Formula & Symmetry & System & Theory & Remark & Result \\
\hline
HfFe4Ni & F-43m & - & PET-OMat-S (machine-learned potential) & - & isotropic shear modulus μ (Hill approximation) 76.12 GPa; E_VRH 195.0 GPa; c11 238.4 GPa; c12 103.3 GPa; c44 82.41 GPa; maximum zone-centre vibrational frequency of the computational cell 361.9 cm⁻¹ \\
rhombohedral lithium hexachlorohafnate (Li₂HfCl₆) & R-3, no. 148 & two-dimensional structure, 3-layer & HSE06+D3 & - & CBM depth below vacuum 3.43 eV \\
tetragonal AgCuF₆K₂ & I4/mmm, no. 139 & V_{K}×, periodic cell with 30 atoms & v2-sregTM & doubtful: the cells may differ in a second way, such as a distortion that only some of them made, so their differences needn't come from the stated change & electronic DOS in a window of about ±0.4 eV centered on the Fermi energy 0.300 states/eV per atom \\
chalcopyrite copper aluminium disulphide & - & substitutional vanadium impurity at the Cu site, 1 in every 10 substituted & r2SCAN+rVV10 & - & theoretical energy of the lowest unoccupied state relative to the highest occupied state 0.308 eV \\
orthorhombic BiIn₂O₈Ru & Cmmm, no. 65 & Ru_{In}×, periodic cell with 24 atoms & HISS & doubtful: the cells may be in different spin or electronic states, so their differences needn't come from the stated change & net spin magnetic moment per cell 5 Bohr magnetons; highest spin moment of any atom 1.383 Bohr magnetons \\
rhombohedral Ir₂Ni₃ (10-11) surface & R-3m, no. 166 & t_film = 4.5 Å & GGA-PBEsol & - & electronic DOS in a window of about ±0.2 eV centered on the Fermi energy 1.993 states/eV per atom; electron spin polarization in an energy window around EF -30.38 %; highest spin moment of any atom 0.676 Bohr magnetons \\
orthorhombic Cd₂K₄PbSn & Amm2, no. 38 & - & HSE06 hybrid DFT & - & theoretical E_gap 0.30 eV \\
orthorhombic AlAsGa₂N₂ (100) surface & Imm2, no. 44 & t_film = 5.1 Å & HSE06 hybrid DFT & - & theoretical E_gap 0.00 eV \\
cubic H₆RuSr₂ & Fm-3m, no. 225 & - & PBEsol+DMFT & - & max. long-lived d moment (PM state) 0.019 Bohr magnetons; largest instantaneous d-shell moment m_inst 1.187 Bohr magnetons \\
NbV5W4 & P4/mmm & (110) surface, 8.6 Å film & HSE06 hybrid DFT & - & electronic DOS in a window of about ±0.2 eV centered on the Fermi energy 0.676 states/eV per atom \\
tetragonal B₂VW₂ & P4/mbm, no. 127 & Sn_{V}, 1 in every 6 substituted & DFT-LDA & doubtful: it includes the strain energy of another functional's geometry & energy of substitution 4.35 eV \\
orthorhombic Ge₂LaNi & Cmcm, no. 63 & - & r2SCAN+rVV10 & - & electronic DOS in a window of about ±0.2 eV centered on the Fermi energy 0.432 states/eV per atom \\
Hg2ZnS3 & Cmc21 & (100) surface, 18.1 Å film & HSE06 hybrid DFT & - & surface energy per unit area 0.20 J/m^2 \\
tetragonal Cu₂Si₄TiZr & P4mm, no. 99 & V_{Si}× (next to 4 Si, 2 Ti and 2 Zr), 32-atom supercell, elemental reference states & GGA-PBEsol & - & ΔEf 2.44 eV \\
Ca2Y4Au4ZnAgIn6 & Imm2 & - & GGA-PBEsol & - & heat of formation -0.69 eV atom⁻¹ \\
monoclinic NbO₄V & C2/c, no. 15 & - & PBEsol+DMFT & - & max. long-lived d moment (PM state) 1.928 Bohr magnetons; largest instantaneous d-shell moment m_inst 2.149 Bohr magnetons \\
orthorhombic AsSbSr₃ (100) surface & Pmmn, no. 59 & t_film = 4.7 Å & GGA-PBEsol & doubtful: the gap is so narrow that the bands may be crossed or inverted & theoretical smallest direct gap 0.142 eV \\
rhombohedral Al₃Co₂ & R-3m, no. 166 & - & EAM (force field) & doubtful: it relaxed to a cell whose proportions differ from the given one's by over 8% & c44 40.96 GPa; polycrystalline Poisson's ratio ν (Hill average) 0.296; polycrystalline longitudinal elastic wave velocity vl 5.686 km s⁻¹; polycrystalline transverse sound velocity 3.061 km s⁻¹; ΘD (elastic) 419.8 K \\
orthorhombic As₃K₄PRb₈ & Imm2, no. 44 & - & MACE-MPA-0 (machine-learned potential) & - & incompressibility 14 GPa \\
tetragonal Ba₃O₇Ru₂ & I4/mmm, no. 139 & Cl_{O} (site 2 of 3), x_Cl = 14.3% & HSE06 hybrid DFT & - & electronic DOS in a window of about ±0.4 eV centered on the Fermi energy 0.070 states/eV per atom; electron spin polarization in an energy window around EF -92.00 %; net spin magnetic moment per cell 3 Bohr magnetons; highest spin moment of any atom 1.212 Bohr magnetons \\
monoclinic Bi₂IInSe₄ & C2/m, no. 12 & - & GGA-PBEsol & - & theoretical max. energy gap near EF 1.023 eV; theoretical energy of the lowest unoccupied state relative to the highest occupied state 1.023 eV \\
AlCTi₂ MAX phase & P6₃/mmc, no. 194 & - & mBEEF & - & electronic DOS in a window of about ±0.4 eV centered on the Fermi energy 0.373 states/eV per atom \\
trigonal Se₃TaTeW & P3m1, no. 156 & Sb_{Ta} (next to 3 Se and 3 Te), 1 in every 8 substituted & r2SCAN+SOC & doubtful: the cells may differ in a second way, such as a distortion that only some of them made, so their differences needn't come from the stated change & electronic DOS in a window of about ±0.4 eV centered on the Fermi energy 0.309 states/eV per atom \\
Rb$_3$MgH$_5$ & I4/mcm & potassium replacing rubidium (8-fold site), 1 in 12 & r2SCAN+rVV10 & - & theoretical max. energy gap near EF 3.423 eV; theoretical energy of the lowest unoccupied state relative to the highest occupied state 3.423 eV \\
tetragonal Co₃Fe (100) surface & I4/mmm, no. 139 & t_film = 7.0 Å & HSE06 hybrid DFT & - & electronic DOS in a window of about ±0.2 eV centered on the Fermi energy 0.281 states/eV per atom; electron spin polarization in an energy window around EF -27.45 %; highest spin moment of any atom 3.337 Bohr magnetons \\
monoclinic As₄Au₂La₃ & C2/m, no. 12 & - & MACE-MPA-0 (machine-learned potential) & - & incompressibility 63 GPa \\
tetragonal Co₂NbV & P4/mmm, no. 123 & - & GGA-PBEsol & - & average vF 2.295 10⁵ m/s; electron spin polarization in an energy window around EF 23.11 %; highest spin moment of any atom 0.334 Bohr magnetons \\
tetragonal SiTiZr (001) surface & I4/mmm, no. 139 & t_film = 7.3 Å & r2SCAN meta-GGA & - & electronic DOS in a window of about ±0.2 eV centered on the Fermi energy 1.114 states/eV per atom \\
monoclinic Cd₄HgSeTe₄ (010) surface & Cm, no. 8 & t_film = 9.1 Å & HSE06 hybrid DFT & - & surface energy per unit area 0.21 J/m^2 \\
monoclinic FeMn₂ (100) surface & C2/m, no. 12 & t_film = 13.0 Å & GGA-PBEsol & doubtful & theoretical E_gap 0.00 eV \\
TiPt2S3Se3 & Cm & neutral S vacancy (site 1 of 3), 27-atom cell, from the pure elements & HSE06+D3(BJ) & doubtful: it includes the strain energy of another functional's geometry & ΔEf 2.30 eV \\
Bi5As3Se12 & Pm & - & PET-OMAD-S (machine-learned potential) & doubtful: it relaxed to a cell whose proportions differ from the given one's by over 8% & mean atomic volume 26.5 Å³ per atom \\